Computed values

Compound	Space group	System	Method	Remark	Surface energy [J/m2]
Ta<sub>8</sub>Zn (301) surface	I4/mmm, tetragonal	-	r2SCAN	-	2.54
GdZnGa (10-13) surface	P6<sub>3</sub>/mmc, hexagonal	-	r2SCAN	-	1.24
BaNd<sub>2</sub>NiO<sub>5</sub> (015) surface	Immm, orthorhombic	-	r2SCAN	-	0.96
SrCu<sub>2</sub>O<sub>4</sub> (100) surface	P4/mnc, tetragonal	-	r2SCAN	-	0.44
stannite-type Cu<sub>2</sub>ZnSiTe<sub>4</sub> (001) surface	-	-	r²SCAN+rVV10	may be polar	1.07
Mg<sub>7</sub>Zn<sub>16</sub>BeS<sub>24</sub> (010) surface	Pm, monoclinic	-	r2SCAN	-	0.49
Mg<sub>3</sub>AuGa<sub>3</sub> (111) surface	C2/m, monoclinic	-	r2SCAN	-	0.80
Hf6FeGa2	P-62m	(21-30) surface, no spin	PBEsol	-	1.99
Mg2VN3	Cmc21	(010) surface	r²SCAN+rVV10	-	1.88
Nb<sub>7</sub>Co<sub>6</sub> μ phase (0001) surface	-	-	r2SCAN	-	2.50
Ti<sub>2</sub>PdN (20-23) surface	P6<sub>3</sub>/mmc, hexagonal	-	r2SCAN	-	1.98
TaNbTc<sub>2</sub> (100) surface	Fm-3m, cubic	-	r2SCAN	-	3.23
La<sub>3</sub>Cu<sub>4</sub>Sb<sub>4</sub> (107) surface	Immm, orthorhombic	-	r2SCAN	-	0.59
LiMgAg<sub>3</sub> (100) surface	P2<sub>1</sub>/m, monoclinic	-	r2SCAN	-	0.93
Sr<sub>3</sub>Rh<sub>2</sub>Sn<sub>7</sub> (110) surface	Cmmm, orthorhombic	-	r2SCAN	-	0.67
TaNb5C4	C2/m	(11-2) surface	r²SCAN+rVV10	-	2.47